DFT results

## α-cristobalite SiO2(101) with 4.9 single silanols per nm², band of the O-H stretch of OH bonded to Si (one mode per cell) at the reacting site after the step O-H* + SiH3(NiPr2) → O-SiH3* + HNiPr2, 1.6 nm² cell
r2SCAN+rVV10 results
remark: the product may have lower forms
mean length of the bonds involved in the stretch: 0.962 Å
Cartesian interatomic force constant along the bond: 49.5 eV/Å²

## single F-for-O substitution in amorphous-phase InGaZnO4, averaged over sites
DD-PBE0 results
remark: a learned potential made the glass; not checked against measurements
reaction energy ΔE for V_O (charge 0) + ½F2 → filled site (charge +1) with EF at the conduction band minimum (negative if favourable): -4.10 eV
reaction energy ΔE for V_O (charge +2) + ½F2 → filled site (charge +1) with EF at the conduction band minimum (negative if favourable): -4.97 eV